First-principles data

Task: estimate the rev-vdW-DF2 result for the TiO(CH3CH(CH3)O)2 adsorbate on the N/Ti-terminated TiN(100) slab.
Answer: shortest Ti–N bond length between adsorbate and surface 1.94 angstrom, minimum Ti(ads)-Ti(surf) bond distance 2.73 angstrom, shortest O–Ti bond length between adsorbate and surface 2.00 angstrom, carbon–carbon bond length in the adsorbate 1.52 angstrom, longest intra-adsorbate Ti-O bond length 1.97 angstrom and length of the C–O bond in the adsorbed state 1.43 angstrom